Computed values

LDA on r²SCAN+rVV10 geometries run on (111)-oriented polar orthorhombic HfO2 (space group Pca2_1) between short-circuited (0001)-oriented ruthenium electrodes, 6 cation planes thick, hcp Ru strained to fit the film, abrupt single-domain model, polarization counted from cubic fluorite, polarized from bottom to top, with one O vacancy just above cation plane 4 from the bottom (by its place in the cubic fluorite), on a site that is fourfold in the bulk, one per 45 Å², neutral cell (remark: not checked against measurements) finished: uncorrected energy cost of creating a vacancy, taking O2 at 0 K as the reference state = 6.68 eV
PBEsol on r²SCAN+rVV10 geometries run on short-circuited metal-insulator-metal stack (metal: Ir(111), insulator: wurtzite Al0.67Sc0.33N(0001)), 8 cation planes thick, ordered alloy with zigzag chains of the rarer cation, fcc Ir strained to fit the film, abrupt single-domain model, polarized from bottom to top, with one N vacancy in the outermost layer at the bottom interface, one per 55 Å², neutral cell (remark: not checked against measurements) finished: uncorrected energy cost of creating a vacancy, taking N2 at 0 K as the reference state = 1.56 eV
RPBE on r²SCAN+rVV10 geometries run on a shorted capacitor of wurtzite AlN (0001) between RuAl(110) electrodes, 8 cation planes thick, CsCl-type RuAl strained to fit the film, abrupt single-domain model, polarized from bottom to top, with one N vacancy in the outermost layer at the bottom interface, one per 83 Å², neutral cell (remark: not checked against measurements; the electrode is strained by up to 6.2%; an electrode reconstructed) finished: uncorrected energy cost of creating a vacancy, taking N2 at 0 K as the reference state = 1.64 eV
r²SCAN+rVV10 run on slab of Pca2_1 Hf0.5Zr0.5O2(111) in contact on both sides with the (111) surface of short-circuited iridium electrodes, 6 cation planes thick, ordered alloy, fcc Ir strained to fit the film, abrupt single-domain model, polarization counted from cubic fluorite, polarized from bottom to top, with one O vacancy just under cation plane 3 from the bottom (by its place in the cubic fluorite), on a site that is fourfold in the bulk, one per 45 Å², neutral cell (remark: not checked against measurements; includes a local reversal of the film's polarization; includes a change in the film far from the defect) finished: uncorrected energy cost of creating a vacancy, taking O2 at 0 K as the reference state = 6.00 eV